DFT results

We ran HSE06 hybrid DFT on In on Si's site with added H near the interface of pseudomorphic Si0.75Ge0.25 on Si(001) (3.4 Å into the Si from interface 1) (remark: one site in one model; not checked against measurements) and found that its binding energy (positive if bound) relative to interstitial H 6.8 Å into the Si (Fermi level at the VBM of Si0.75Ge0.25) is 0.99 eV, its binding energy (positive if bound) relative to interstitial H 6.8 Å into the Si (Fermi level at mid-gap of Si0.75Ge0.25) is 0.99 eV and its binding energy (positive if bound) relative to interstitial H 6.8 Å into the Si (Fermi level at the CBM of Si0.75Ge0.25) is 0.20 eV.